Within r²SCAN, of the electrons alone, at long wavelengths, KB2PO6 (space group #33) is found to have a double refraction of 0.053 and an optical index n of 1.504. Within r²SCAN, of the electrons alone, at long wavelengths, BaC4O4 (space group #12) is found to have a double refraction of 0.412 and an optical index n of 1.772. Within r²SCAN, of the electrons alone, at long wavelengths, KBi2CuS4 (space group C2/m) is found to have a double refraction of 0.729 and an optical index n of 2.897. LaF3 (space group #167) was studied in r²SCAN, of the electrons alone, at long wavelengths, where its double refraction equals 0.107 and its optical index n equals 1.661. As measured, LaF3 (P-3c1) has a refractive index of 1.615 (single crystal, at 442 nm, 300 K). Au(NH3)Br (space group #11) was studied in r²SCAN, of the electrons alone, where its double refraction equals 0.101 and its optical index n equals 1.956. Within r²SCAN, of the electrons alone, at long wavelengths, Li4Al3Si3O12Br sodalite is found to have a double refraction of 0.000 and an optical index n of 1.558. HfOCl2 (space group #71) was studied in r²SCAN, of the electrons alone, at long wavelengths, where its double refraction equals 0.280 and its optical index n equals 1.917. AgSb2Se3Cl (space group #11) was studied in r²SCAN, of the electrons alone, at long wavelengths, where its double refraction equals 1.203 and its optical index n equals 3.599. double perovskite Cs2NaYCl6 was studied in r²SCAN, of the electrons alone, at long wavelengths, where its double refraction equals 0.000 and its optical index n equals 1.642. Within r²SCAN, of the electrons alone, at long wavelengths, K2Na2Se3S3 (space group #4) is found to have a double refraction of 0.803 and an optical index n of 2.330. PbSnCl4 (space group #10) was studied in r²SCAN, of the electrons alone, at long wavelengths, where its double refraction equals 0.332 and its optical index n equals 2.014. ZrI2 (space group #194) was studied in HSE06+D3, of the electrons alone, at long wavelengths, where its double refraction equals 1.245 and its optical index n equals 3.410.